First-principles data

orthorhombic WMoSSe3 [Pmn2_1]
functional: r2SCAN+rVV10
cell parameter a: 3.268 Å
b lattice parameter: 5.660 Å
length of lattice vector c: 12.99 Å
mass density: 7.582 g/cm3
avg. NN distance r_NN: 2.469 Å

monoclinic BaLaF5 [C2/c]
functional: DFT-HSE06
cell parameter a: 4.536 Å
b lattice parameter: 16.81 Å
length of lattice vector c: 6.154 Å
mass density: 5.261 g/cm3
avg. NN distance r_NN: 2.459 Å
lattice parameter β (conventional cell): 93.12 degrees

tetragonal Rb2HgGeSe4 [I-4]
functional: DFT-r2SCAN
cell parameter a: 7.791 Å
length of lattice vector c: 8.578 Å
mass density: 4.848 g/cm3
avg. NN distance r_NN: 2.698 Å
Rb–neighbour distance averaged over the 4 closest atoms: 3.520 Å

monoclinic Cd3SbBr3 [Pm]
functional: DFT-HSE06
cell parameter a: 7.529 Å
b lattice parameter: 4.714 Å
mass density: 4.268 g/cm3
avg. NN distance r_NN: 2.707 Å
lattice parameter β (conventional cell): 94.28 degrees
Br–neighbour distance averaged over the 2 closest atoms: 2.757 Å

tetragonal CsLiZnS2 [I-4m2]
functional: DFT-r2SCAN
cell parameter a: 4.044 Å
length of lattice vector c: 14.15 Å
mass density: 3.865 g/cm3
avg. NN distance r_NN: 2.647 Å

Y3PBi2 [P-3m1]
functional: DFT-r2SCAN
cell parameter a: 4.282 Å
length of lattice vector c: 10.72 Å
mass density: 6.977 g/cm3
avg. NN distance r_NN: 3.013 Å

monoclinic GaCl2Br [C2/m], at 4.5 GPa
functional: r2SCAN+D3(BJ)
cell parameter a: 11.12 Å
b lattice parameter: 6.402 Å
length of lattice vector c: 6.658 Å
mass density: 3.751 g/cm3
avg. NN distance r_NN: 2.179 Å
minimum first-shell coordination distance d_min of Br: 2.251 Å

rhombohedral CdZn3SeTe3 [R3m], at 2 GPa
functional: DFT-r2SCAN
cell parameter a: 4.275 Å
length of lattice vector c: 41.84 Å
mass density: 5.793 g/cm3
avg. NN distance r_NN: 2.568 Å